First-principles data

We ran GGA-PBEsol on the (001) surface of YNiAu (space group P21/c) (13.7 Å film) and found that its electronic DOS in a window of about ±0.2 eV centered on the Fermi energy is 0.673 states/eV per atom.
When a SrPbSe2(11-20) slab (space group R-3m) (film thickness 8.7 Å) is calculated with r²SCAN, the IP is 4.54 eV.
When an Y6GaAs2(10-10) slab (space group P-62m) (film thickness 13.6 Å) is calculated with r2SCAN+SOC (remark: doubtful: it includes the strain energy of another functional's geometry), the surface energy per unit area is 0.69 J/m^2.
We ran r²SCAN on Se-site Cl (next to 2 Sc and 4 Y) in YScSe2 (space group P4/mmm) (1/16 substitution) and found that its substitutional energy is 1.22 eV.
When Hf2TiN2 (space group C2/m) is calculated with PET-MAD-S 1.6 (machine-learned potential), the elastic-constant Debye temperature TD is 466.3 K.
We ran r²SCAN on zinc telluride (space group P42/mnm) and found that its formation energy is -0.51 eV atom⁻¹. When ZnTe (F-43m) is measured, the formation enthalpy is -0.609 eV/atom (298 K).
When the (110) surface of TiNiAg (space group I4mm) (13.4 Å film) is calculated with TASK, the electron work function is 4.10 eV.
We ran HISS on a Zr2AuGe2(100) slab (space group P4/mbm) (film thickness 10.2 Å) (remark: doubtful: it includes the strain energy of another functional's geometry) and found that its surface energy per unit area is 1.75 J/m^2.
When a (10-10) thin film of FeCo4Pt (thickness ≈ 10 Å) is calculated with r²SCAN, the computed E_gap is 0.00 eV.
We ran HSE06 on a neutral vacant Ga site (site 2 of 3) in Ba4Ga3Ge (space group Pmm2) (32-atom supercell, referenced to the pure elements) (remark: doubtful: it includes the strain energy of another functional's geometry) and found that its formation energy E_f is 1.16 eV.
We ran GGA-PBEsol on the (10-11) surface of Fe2CoNi2 (space group R-3m) (8.6 Å film) and found that its electron work function is 4.74 eV.
When Ti3VC3 (space group Cmcm) is calculated with rev-vdW-DF2, the electronic DOS in a window of about ±0.4 eV centered on the Fermi energy is 0.460 states/eV per atom.
When an atomically thin sheet of SnZnS2 (space group Cm) (layer count 1) is calculated with MS-PBEl (remark: doubtful: it includes the strain energy of another functional's geometry), the formation energy is -0.42 eV atom⁻¹.
We ran r²SCAN on Ga substituting for Si in BeSiSb2 (space group I-42d) (1 in 8) and found that its computed widest band gap in the vicinity of the Fermi level is 0.530 eV and its computed occupied-unoccupied gap is 0.000 eV.
When a PdPbF6(11-20) slab (space group R-3m) (film thickness 3.7 Å) is calculated with r2SCAN+rVV10, the IP is 8.34 eV.
When Zr-site Nb in Zr2TiIr2In3 (space group Amm2) (1/6 substitution) is calculated with r2SCAN+D3(BJ), the electronic DOS in a window of about ±0.4 eV centered on the Fermi energy is 0.444 states/eV per atom.
We ran HSE06 on a NbRuRhAl(110) slab (space group P4mm) (film thickness 6.3 Å) and found that its computed E_gap is 0.00 eV.
When a Cs4CrTe4(110) slab (space group I-42m) (film thickness 10.6 Å) is calculated with r²SCAN, the IP is 3.79 eV.
When HfIrRh2 (space group P4/mmm) is calculated with HSE06, the electronic DOS in a window of about ±0.4 eV centered on the Fermi energy is 0.539 states/eV per atom.
We ran GGA-PBEsol on Ge-site Si (next to 1 Ni, 3 Ru and 5 Ti) in Ti2RuNiGe2 (space group Pmn21) (1/8 substitution) and found that its electronic DOS in a window of about ±0.4 eV centered on the Fermi energy is 0.680 states/eV per atom.
We ran GGA-PBEsol on LaPbO2Cl (space group P21/m) and found that its bulk modulus K is 39 GPa.
We ran GGA-PBEsol on a neutral vacant Ag site (next to 6 Ag and 8 Sc) in Sc6Ag5Cu (space group Immm) (calculated in a cell of 24 atoms) and found that its electronic DOS in a window of about ±0.4 eV centered on the Fermi energy is 1.045 states/eV per atom.
We ran GGA-PBEsol on ordered Sn0.4375Ge0.125Si0.4375 (space group P2) and found that its electronic DOS in a window of about ±0.4 eV centered on the Fermi energy is 0.071 states/eV per atom.
We ran MACE-MPA-0 (machine-learned potential) on a Sc2RuSn(110) slab (space group P4/mmm) (film thickness 9.1 Å) and found that its surface energy per unit area is 1.19 J/m^2.
When Sn substituting for Al (site 4 of 4) in IrCu2Al9 (space group P4/mmm) (1 in 36) is calculated with MS1, the electronic DOS in a window of about ±0.4 eV centered on the Fermi energy is 0.338 states/eV per atom.
When a Ba2ThS6(100) slab (space group P42/nmc) (film thickness 5.5 Å) is calculated with r2SCAN+SOC, the IP is 4.71 eV.
We ran GGA-PBEsol on Zn-site Co (site 2 of 2) in 4H-zinc sulfide (1/16 substitution) and found that its total spin magnetic moment of the cell is 3 μ_B and its maximum site-projected spin moment is 2.174 μ_B.
We ran LDA on an atomically thin sheet of Sn3Se2S4 and found that its electron affinity χ is 5.38 eV.
When a RbCoBiCl6(11-20) slab (space group P312) (film thickness 13.4 Å) is calculated with GGA-PBEsol (remark: doubtful: the cell isn't fully relaxed), the surface energy per unit area is 0.12 J/m^2.
When a ZrMoO4(110) slab (space group I41/amd) (film thickness 7.0 Å) is calculated with HSE06 (remark: doubtful: two programs disagree under PBEsol), the net magnetic moment μ is 0.33 μB/atom.
When HfSe5 (space group Cmcm) is calculated with rev-vdW-DF2, the V/N is 25.9 Å³/atom.
When a neutral Sr vacancy in Sr2ZnGa4Al3 (space group P-4m2) (30-atom cell) is calculated with GGA-PBEsol, the electronic DOS in a window of about ±0.4 eV centered on the Fermi energy is 0.316 states/eV per atom.